Simulation summary

According to BSE on r2SCAN, MgB7 (#74) has a X-ray linear dichroism (XLD) at the boron K edge of 1.70 Mb.